DFT results

Compound	System	Functional	Remark	O(film)–Pt(electrode) contacts per unit interface area [per nm²]	Minimum distance between O in the film and Pt in the electrode [angstrom]	Mean contact distance d(O_film–Pt_electrode) [angstrom]	Hf(film)–Pt(electrode) contacts per unit interface area [per nm²]	Minimum distance between Hf in the film and Pt in the electrode [angstrom]	Mean contact distance d(Hf_film–Pt_electrode) [angstrom]
Pt(111)/Pca2_1-Hf0.5Zr0.5O2(111)/Pt(111) junction in short circuit	6 cation planes thick, ordered alloy, fcc Pt strained to fit the film, abrupt single-domain model, polarization counted from cubic fluorite, with 1/2 O added and 1/2 H added for each outermost cation at its top interface, polarized toward the top interface, at the interface that the polarization points toward	r²SCAN+rVV10	not checked against measurements; an electrode reconstructed; the film reconstructed here	8.8	2.07	2.19	6.6	3.32	3.49